Computed values

(110) surface of silicon with every outermost atom terminated by a single hydrogen atom, etch step (*Si)(*SiH)Si(OH)2 + H2O(g) → (*Si)Si(OH)3 + *SiH2 (H2O breaking the Si-Si chain bond; once the site has reacted with 1 H2O), 1.25 nm² surface cell | r2SCAN+rVV10 | ΔE_ZPE, adsorbed reactant to TS: -0.15 eV | ZPE correction to ETS (referenced to the separated reactants): -0.05 eV | vibrational zero-point correction to ΔE_ads of the unreacted molecule: 0.1 eV | ZPE correction to the reaction energy (separated reactants → product): 0.03 eV